Computed values

Within r2SCAN, orthorhombic CuSn4 (Ccce) is found to have a density of states N(E) averaged over approximately EF ± 0.2 eV of 0.425 states/eV per atom.

Within PBE, the (10-10) surface of CuNiTe2 (P-3m1) (10.8 Å film) is found to have a density of states N(E) averaged over approximately EF ± 0.2 eV of 0.605 states/eV per atom.

CsCl-type AgCd was studied in WC, where its density of states N(E) averaged over approximately EF ± 0.2 eV equals 0.250 states/eV per atom and its Fermi-surface average of vF equals 15.59 10⁵ m/s.

Within PBE, a (010)-oriented surface of orthorhombic Zr2GaBi (Amm2) (film thickness 3.9 Å) is found to have a density of states N(E) averaged over approximately EF ± 0.2 eV of 1.270 states/eV per atom.